Simulation summary

Crystal, Space group, Theory, Result
rhombohedral Ti₄Au₄N₃, R3̄m, r²SCAN, modulus of rigidity (G) 69 GPa; Young's modulus 185 GPa
rhombohedral Zr₂W₃Re(112̄3) surface, R3̄m, LDA, work function φ 4.31 eV